{"formula": "free-standing (111) slab of monoclinic (P21/c) ZrO2 with 6 cation layers", "case": "bare, doped with 1 Ti for Zr per 49 Å² cell, dopants in the outermost cation layer", "xc": "one-shot HSE06 on r2SCAN+rVV10 orbitals and geometries", "remark": "the same calculation in r2SCAN+rVV10 missed its lab check", "segregation energy relative to the slab center (negative = favorable) [eV per Ti]": -0.395}